DFT results

[optB88-vdW//rev-vdW-DF2] MoO2(acac)2 on H-precovered Mo(110) (4.6 H per nm²), 1.75 nm² cell, acac: acetylacetonate (remark: the same calculation in rev-vdW-DF2 missed its lab check on clean surfaces; an adsorbed state may be short-lived): ΔΔE_ads vs. clean surface (positive = weaker binding) = 0.04 eV
[r2SCAN on r2SCAN+rVV10 geometries] non-crystalline HfO2 carrying 6.7 OH per nm² of surface, F atom (bonded to C) of intact adsorbed CF2, surface concentration Γ = 0.84 nm⁻² (remark: one small patch, and a learned potential made the glass; partly dissociated, with a bond stretched by over 18%; at best metastable, as a reacted form is lower; a bond of the surface opens): ground-state q_Bader(F) = -0.69 e, q_Bader(F) with the core hole (hole charge included) = 0.05 e, increase in the adsorbate's Bader electron population with the core hole (an overestimate of the charge transfer) = 0.30
[PBEsol] Si(100)-(2×1), with one NH2 and one H on each dimer, and every NH2 on the same side of the row, band of the N-C stretch of CH3 bonded to N (mixed with the C-C stretch of CH3 bonded to C; N-C stretch of CH2 bonded to C and N; 2 modes per cell) at the reacting site after the step N-H* + Hf(NEtMe)4 → N-Hf(NEtMe)3* + HNEtMe, 1.2 nm² cell (remark: the product may have lower forms): intensity-weighted ⟨ν̃_harm⟩ = 990 cm⁻¹
[PBEsol ΔSCF on HSE06 geometries] orthorhombic Hf0.5Zr0.5O2(100) on amorphous SiO2, Hf atom (bonded to 6 O at 2.02 to 2.16 Å; 2.3 Å from the defect's centre; 6.5 Å into the orthorhombic Hf0.5Zr0.5O2 from the interface) at an O vacancy (charge +2; 5.9 Å into the orthorhombic Hf0.5Zr0.5O2 from the interface) in a stack (remark: atoms' shifts narrowly missed their lab check; one small model of the interface; the alloy is an ordered stand-in; the frozen core made Hf's shifts 21% too large in test molecules): defect-induced shift in the Hf 4f binding energy of the same atom = 0.25 eV, contribution of initial-state effects to the hafnium 4f XPS shift compared with the same atom without the defect = 0.27 eV, screening part of the defect-induced Hf 4f core-level shift (same atom, with vs. without the defect) = -0.02 eV
[PBEsol] hydroxylated (0001) face of La2O3 in the hexagonal phase with an areal density of 10.0 OH per nm², band of the bend of OH bonded to three La (the 3rd highest in wavenumber of 3 such; 2 modes per cell) at the reacting site before the step O-HfCl3* + H2O → O-HfCl2(OH)* + HCl (earlier: HfCl4 binds at O-H and loses Cl as HCl), 1.2 nm² per periodic cell (remark: not checked against measurements; one of several forms of this termination; less sure, as it couples to atoms that were held; rough, from few k-points): IR band intensity per simulation cell (sum over both field directions parallel to the surface) = 240 km/mol
[r2SCAN] additional nickel atom in the amorphous Ta3N5 matrix, ε_F = E_g/2, referenced to the VBM (remark: not checked against measurements; a learned potential made the glass): q of the most stable charge state = 2 e
[RPBE//r2SCAN+rVV10] a-SiO2 surface at a coverage of 4.1 F nm⁻², etch step (*O)SiF3 + *Si-F → *O-*Si + SiF4(g) (SiF4 leaving, with a neighbour's F; once the site has reacted with 2 HF), Si site with initial Si-F bond lengths of 1.56, 1.57 and 1.57 Å and Si-O of 1.60 Å, cleavage of the 1.60 Å bond, 1.45 nm² surface cell (remark: not checked against measurements; one patch of a glass that a learned potential made; one site of one small amorphous model; the surface is metastable, as it has a lower form): reaction energy to the adsorbed products, before desorption = 1.98 eV
[r2SCAN ΔSCF on HSE06 geometries] GeO2/Ge(001), O atom (bonded to 3 Ge at 1.84 to 2.00 Å; 5.1 Å from the defect's centre; 1.9 Å into the amorphous GeO2 from the interface) at an O vacancy (charge 0; 4.9 Å into the amorphous GeO2 from the interface) in a stack (remark: atoms' shifts narrowly missed their lab check; one small model of the interface; atoms move off their sites; not converged with the cell's size): O 1s core-level shift with respect to the mean binding energy in the interior of a-GeO2 without the defect = 0.83 eV
[optB86b-vdW on r2SCAN geometries] Ta4N3 (I4/mmm), Cd migration by the interstitial mechanism, vacancy-ordered rock-salt structure (remark: not checked against measurements): migration energy in the (001) plane = 3.91 eV, upper bound on the migration barrier for three-dimensional diffusion = 5.51 eV, dissolution energy of Cd at the rate-limiting saddle point (reference: bulk cadmium) = 11.70 eV
[PBEsol on r2SCAN geometries] cubic PtAl2 (platinum dialuminide) (Fm-3m), substitutional Mn on the Al site, element-rich limits at μ_i = μ_i(pure element) or where a vacancy formation energy reaches zero, other compounds neglected (remark: not checked against measurements): solution energy of Mn under Pt-rich conditions, relative to bulk Mn = 0.31 eV, solution energy of Mn under Al-rich conditions, relative to bulk Mn = 1.61 eV
[r2SCAN on HSE06 geometries] zinc-blende GaAs (F-43m), N on As's site next to Sn on Ga's site, charge 0, spin 1/2, about C3v symmetry, nucleus: As with 3 Ga at 2.45 to 2.46 Å and 1 Sn at 2.67 Å, 4.31 Å from the atom with the most spin, mean of 3 alike (remark: a mean over unlike nuclei or directions): ⁷⁵As NQCC = 47.4 MHz, Voronoi atomic spin population ρ = 0.080 electrons
[r2SCAN with semicore states] amorphous In-Zn-O with In:Zn = 5:1, O atom (bonded to 3 In at 2.06 to 2.12 Å), defect-free, melt-quenched sample 7 (remark: such values missed their lab check; a learned potential made the glass): C_Q(¹⁷O) = 5.30 MHz
[PBEsol ΔSCF on r2SCAN+rVV10 geometries] clean (10-10)-oriented AlN surface, surface Al atom (bonded to 3 N, and to Co of the adsorbate; level with the adsorbate-free surface's top heavy atom) beside intact adsorbed CoCp(CO)2, surface concentration Γ = 1.08 nm⁻² (remark: its lab check passed, but had no case like this): Al 2p3/2 relative binding energy (substrate line set to zero) = 0.29 eV
[r2SCAN] amorphous Ga-Zn-O with Ga:Zn = 1:1, O atom (bonded to 2 Ga and 1 Zn; 3.50 Å from the defect) at an O vacancy (charge +2; the missing O was bonded to 1 Ga and 3 Zn; nearest metals Ga at 2.1 Å, Zn at 2.2 Å, Zn at 2.3 Å, Zn at 2.4 Å and Zn at 3.7 Å) (remark: not checked against measurements; a learned potential made the glass; without the cell's charged background, about 0.2 eV higher per unit of positive charge; with the core hole its sign may differ): O 1s BE shift (initial state only) vs. mean O BE of the defect-free film = 0.28 eV, initial-state contribution to the O 1s binding energy shift, referenced to the same atom with no defect present = 0.10 eV
[r2SCAN+rVV10] isolated Ti adatom at the B-type step (triangular microfacet) on Rh(111) (remark: this method missed its lab check on barriers; the slab's magnetism may be an artefact): E_a for hopping on the upper terrace = 0.310 eV, barrier to adatom hopping along the ascending step edge, on the lower terrace side = 0.154 eV, E_hop for descent over the step (from the upper edge) = 0.829 eV, excess energy of the hop-down transition state over the terrace-hop transition state = 0.683 eV, step-descent barrier by exchange, from the upper step edge = 0.220 eV, Ehrlich–Schwoebel barrier for exchange (step-descent saddle energy minus terrace saddle energy) = 0.075 eV
[HSE06] InAlP2 (P-4m2), Sn on In's site, with the pure elements as reservoirs (remark: a lower state may be missing; not checked against measurements): defect formation energy with E_F halfway between the VBM and CBM = 0.72 eV, q minimizing the formation energy E_f(q) at E_F = E_g/2 above the VBM = 1 e, energy of formation for net charge +1 with the electron chemical potential at the VBM = -0.41 eV, energy of formation for net charge 0 with the electron chemical potential at the VBM = 1.70 eV, energy of formation for net charge -1 with the electron chemical potential at the VBM = 3.87 eV